Simulation summary

Calculations on the reaction O-SiMe2(NMe2)* + H2O2 → O-SiMe(NMe2)(OMe)* + H2O (oxidant's insertion; following O-H* + SiMe2(NMe2)2 → O-SiMe2(NMe2)* + HNMe2; the grafted Si is bonded to one O of the surface) on α-cristobalite SiO2(101) with 4.9 single silanols per nm² (1.63 nm² cell) with r2SCAN+rVV10 (remark: a structure isn't fully relaxed) yield a lower bound on the TS imaginary frequency of 261 cm⁻¹.
With r2SCAN+rVV10, we obtain for the reaction BCl3(g) → BCl2* + Cl* (dissociative adsorption) at the two atoms of one dimer (bare Si and bare Si) on Cl-terminated Si(001)-2×1 (except at the reaction site) (simulation box cross-sectional area: 2.36 nm2) (remark: so low a frequency is only rough) a TS imaginary frequency (lower bound) of 123 cm⁻¹.
With r2SCAN+rVV10, we obtain for the etch step (*N)2(*NH)SiBr + HF(g) → (*N)2(*NH)SiF + HBr(g) (HF replacing Br) on (0001) face of beta-Si₃N₄ carrying 6.0 NH₂ and 6.0 NH groups per square nanometer (simulation box with 1.50 nm² in-plane area) (remark: so low a frequency is only rough) a TS imaginary frequency (lower bound) of 69 cm⁻¹.